First-principles data

Ni2ZnAs (P21/c) by r2SCAN meta-GGA → electrons per atom (filled shells, Ni 3d) 8.9, band centre from the Fermi level (filled shells, Ni 3d) -1.96 eV, electrons per atom (filled shells, Zn 3d) 10, band centre from the Fermi level (filled shells, Zn 3d) -7.05 eV, electrons per atom (filled shells, As 4s) 1.7, band centre from the Fermi level (filled shells, As 4s) -11.99 eV
Cr3 Cs1 Se3 (P6_3/m, no. 176) by r2SCAN meta-GGA → largest spin moment within a sphere 3.25 μB
Zr2AsP (P63/mmc) by r2SCAN meta-GGA → colour CIELAB (L*) 75, colour CIELAB (a*) -1, colour CIELAB (b*) 5, colour CIELAB (C*) 5
Mg2 Pd2 Sc1 (C2/m, no. 12) by r2SCAN meta-GGA → mean Bader charge (Sc) 1.50 e, mean Bader charge (Mg) 1.47 e, mean Bader charge (Pd) -2.22 e
B2 LuAu (Pm-3m), 197Au Mössbauer spectrum by r2SCAN meta-GGA → quadrupole splitting (Au) 0.00 mm/s
Nb1 O6 Ra2 V1 (I4/mmm, no. 139) by r²SCAN+U → electrons per atom (filled shells, Nb 4d) 2.7, band centre from the valence band top (filled shells, Nb 4d) -4.45 eV, electrons per atom (filled shells, V 3d) 3.1, band centre from the valence band top (filled shells, V 3d) -2.06 eV, electrons per atom (filled shells, O 2p) 5.1, band centre from the valence band top (filled shells, O 2p) -3.13 eV
Ca2 Se4 Si1 (Ama2, no. 40) by r²SCAN+rVV10 → electron mass (along c) 0.43 m_e, electron mass (along a) 0.59 m_e, electron mass (along b) 0.69 m_e
Sc5Tc2O12 (C2/m) by r2SCAN meta-GGA → magnetisation 0.055 T
VMo2NiP4 (P-3m1) by r2SCAN meta-GGA → resistivity times mean free path along worst axis 66.8 ×10⁻¹⁶ Ω m²
W6Mo5Mn (P-1) by r2SCAN meta-GGA → electrons per atom (filled shells, W 5d) 4.9, band centre from the Fermi level (filled shells, W 5d) -2.93 eV, electrons per atom (filled shells, Mo 4d) 5.2, band centre from the Fermi level (filled shells, Mo 4d) -2.87 eV, electrons per atom (filled shells, Mn 3d) 5.6, band centre from the Fermi level (filled shells, Mn 3d) -2.51 eV
Ca8 Pd2 Sb1 (C2/m, no. 12) by r2SCAN meta-GGA → states at Fermi level with spin-orbit coupling 0.55 per eV per atom
Cs4 Ni3 O6 (P-1, no. 2) by r²SCAN+U → electron mass (at 13° from [1−11]) 15 m_e, electron mass (at 20° from [011]) 22 m_e